Calculated properties

[G0W0@ωB97X-D3(BJ)//ωB97X-D3(BJ)] gaseous ZrCl3(NHtBu), name: (tert-butylamido)trichlorozirconium (remark: not checked against measurements): binding energy of occupied level 1 (counted from the highest, with levels of like energy grouped) = 9.7 eV, binding energy of occupied level 2 (counted from the highest, with levels of like energy grouped) = 11.5 eV, binding energy of occupied level 3 (counted from the highest, with levels of like energy grouped) = 11.8 eV, binding energy of occupied level 4 (counted from the highest, with levels of like energy grouped) = 11.8 eV, binding energy of occupied level 5 (counted from the highest, with levels of like energy grouped) = 12.2 eV, binding energy of occupied level 6 (counted from the highest, with levels of like energy grouped) = 12.3 eV